Simulation summary

compound  symmetry  case  functional  remark  highest zone-center phonon [cm-1]
CoAl7  P-6m2, No. 187  -  EAM (force field)  doubtful: it relaxed to a cell whose proportions differ from the given one's by over 8%; without LO-TO splitting  299
SrMgS2  R-3m, No. 166  uniaxial [11-20] strain of -1%  PET-MAD-S 1.6 (machine-learned potential)  without LO-TO splitting  288
YScAl2O6  Imm2, No. 44  -  SevenNet-l3i5 (machine-learned potential)  without LO-TO splitting  725
matlockite (PbFCl)  P4/nmm, No. 129  biaxially strained by -1.5% in the (001) plane  LDA  without LO-TO splitting  311